{"compound": "CoHfIrSc (110) surface", "space_group": "F4̄3m, #216", "system": "9.0 Å thick film", "method": "LDA", "density of states within about 0.2 eV of the Fermi level [states/eV per atom]": 0.658, "spin polarisation near the Fermi level [%]": -2.78, "largest spin moment on one atom [μB]": 0.163}
{"compound": "Ca2AlSi", "system": "(010) film, about 11 Å thick (on the ordered crystal's own axes)", "method": "r2SCAN", "density of states within about 0.2 eV of the Fermi level [states/eV per atom]": 0.382}
{"compound": "Zr2MoB6", "space_group": "P6/mmm", "system": "(10-10) surface, 4.6 Å film", "method": "r2SCAN", "density of states within about 0.2 eV of the Fermi level [states/eV per atom]": 0.438}
{"compound": "MgRh₃V₂ (101) surface", "space_group": "P4/mmm, #123", "system": "10.9 Å thick film", "method": "SG4", "density of states within about 0.2 eV of the Fermi level [states/eV per atom]": 0.895}
{"compound": "C₃Mo₄ (112̄0) surface", "space_group": "R3m, #160", "system": "7.5 Å thick film", "method": "N12", "density of states within about 0.2 eV of the Fermi level [states/eV per atom]": 0.595}
{"compound": "CMo₂Si (112̄0) surface", "space_group": "P6̄m2, #187", "system": "4.4 Å thick film", "method": "PBEsol", "density of states within about 0.2 eV of the Fermi level [states/eV per atom]": 0.704}
{"compound": "In₂ZnZr₃ (110) surface", "space_group": "P4/mmm, #123", "system": "8.7 Å thick film", "method": "PBEsol", "density of states within about 0.2 eV of the Fermi level [states/eV per atom]": 0.978}
{"compound": "GaMg₄Sn₅", "space_group": "P4/mmm, #123", "method": "r2SCAN+rVV10", "density of states within about 0.2 eV of the Fermi level [states/eV per atom]": 0.405}
{"compound": "FeRh2In", "space_group": "Fm-3m", "system": "(110) surface, 6.5 Å film", "method": "r2SCAN", "density of states within about 0.2 eV of the Fermi level [states/eV per atom]": 0.567, "spin polarisation near the Fermi level [%]": -50.36, "largest spin moment on one atom [μB]": 3.521}
{"compound": "GaIr₂W", "system": "(110)-oriented slab, thickness ~10 Å, Sn replacing the outermost Ga atoms", "method": "vdW-DF2", "density of states within about 0.2 eV of the Fermi level [states/eV per atom]": 0.604}
{"compound": "AuBaGa₂Mg", "space_group": "Imm2, #44", "method": "optB88-vdW", "density of states within about 0.2 eV of the Fermi level [states/eV per atom]": 0.468}
{"compound": "NbZr₂ (100) surface", "space_group": "P4/nmm, #129", "system": "8.3 Å thick film", "method": "r2SCAN", "density of states within about 0.2 eV of the Fermi level [states/eV per atom]": 1.311}
{"compound": "AgAl₅Co₄ (110) surface", "space_group": "P4/mmm, #123", "system": "6.0 Å thick film", "method": "r2SCAN+rVV10", "density of states within about 0.2 eV of the Fermi level [states/eV per atom]": 0.705}
{"compound": "Co2AuCuSn4", "space_group": "P-3m1", "system": "(11-20) surface, 10.1 Å film", "method": "EV93", "density of states within about 0.2 eV of the Fermi level [states/eV per atom]": 0.708}
{"compound": "La2H5", "space_group": "I41/amd", "system": "(110) surface, 9.7 Å film", "method": "MS1", "density of states within about 0.2 eV of the Fermi level [states/eV per atom]": 0.206}
{"compound": "AlNi₂Tm₂", "space_group": "Immm, #71", "method": "r2SCAN+SOC", "density of states within about 0.2 eV of the Fermi level [states/eV per atom]": 1.572, "largest spin moment on one atom [μB]": 1.550, "largest orbital moment on one atom, in size [μB]": 0.855}
{"compound": "Co₂Fe₃Mn₂", "system": "(110)-oriented slab, slab thickness of about 11 Å, indexed in the ordered cell, Co atoms nearest the surface replaced with Ni", "method": "PBEsol", "density of states within about 0.2 eV of the Fermi level [states/eV per atom]": 1.365, "spin polarisation near the Fermi level [%]": -1.91, "largest spin moment on one atom [μB]": 2.554}
{"compound": "YScGe2", "space_group": "Pmc21", "system": "(010) surface, 16.7 Å film", "method": "rMS-RPBEl", "density of states within about 0.2 eV of the Fermi level [states/eV per atom]": 0.623}
{"compound": "FeOPdTe", "space_group": "P4/nmm, #129", "method": "HSE06", "density of states within about 0.2 eV of the Fermi level [states/eV per atom]": 0.363, "spin polarisation near the Fermi level [%]": -15.71, "largest spin moment on one atom [μB]": 3.713}
{"compound": "Sr4Au2N", "space_group": "I4/mmm", "system": "(100) surface, 7.6 Å film", "method": "PBEsol", "density of states within about 0.2 eV of the Fermi level [states/eV per atom]": 0.596}
{"compound": "TaPd2", "system": "(001) film, about 12 Å thick", "method": "HSE06", "remark": "doubtful", "density of states within about 0.2 eV of the Fermi level [states/eV per atom]": 0.434}
{"compound": "KTiS2", "space_group": "R3m", "system": "(11-20) surface, 3.5 Å film", "method": "TM", "remark": "doubtful: the cell's symmetry or starting geometry may have kept it from a lower structure", "density of states within about 0.2 eV of the Fermi level [states/eV per atom]": 1.270}
{"compound": "MgSr₅ (101̄0) surface", "space_group": "R32, #155", "system": "8.1 Å thick film", "method": "PBEsol", "density of states within about 0.2 eV of the Fermi level [states/eV per atom]": 1.160}
{"compound": "Au₁₂In₆Pd (0001) surface", "space_group": "R3̄, #148", "system": "8.0 Å thick film", "method": "optB86b-vdW", "remark": "doubtful", "density of states within about 0.2 eV of the Fermi level [states/eV per atom]": 0.277}